hexagonal Nb3 Se6 Sr1 (P63/mcm, hexagonal)
functional: r2SCAN+rVV10
imaginary part of the interband dielectric function at 0.5 eV: 0.04
imaginary part of the interband dielectric function at 0.75 eV: 0.00
imaginary part of the interband dielectric function at 1 eV: 0.00
imaginary part of the interband dielectric function at 1.25 eV: 0.02
imaginary part of the interband dielectric function at 1.5 eV: 0.22
imaginary part of the interband dielectric function at 2 eV: 5.8

YSc2HfP4 (P2/m)
functional: r2SCAN
ρ × λ (worst axis): 22.6 ×10⁻¹⁶ Ω m²

SnO (Cmce), 119Sn Mössbauer spectrum
functional: r2SCAN+rVV10
tin isomer shift referenced to SnO2 or CaSnO3: 3.00 mm/s
Sn quadrupole splitting: 2.43 mm/s
main component Vzz of the EFG tensor at Sn: -29.2 ×10²¹ V/m²
tin electric field gradient (EFG) asymmetry parameter: 0.15

Ba2Sr2CaTi5O15 (Pm)
functional: r2SCAN shifted to the HSE06 gap
n (λ = 589 nm, E at 30° to c): 2.25
n (λ = 589 nm, E at 31° to a): 2.30
RI at 589 nm (along b): 2.30